First-principles data

formula & symmetry & theory & total magnetic moment per atom [μB/atom] \\
\hline
Na2PdAs2 & Cmcm & r2SCAN+rVV10 & 0.00 \\
Cs2PtF4 & P4/mmm & r2SCAN+rVV10 & 0.00 \\